According to BEEF-vdW, Ni5Cu2Au2 [Immm] (remark: doubtful: it includes the strain energy of another functional's geometry) has a mixing enthalpy with respect to I4/mmm Ni₅Cu₄ and I4/mmm Ni₅Au₄ of 2.325 meV atom⁻¹.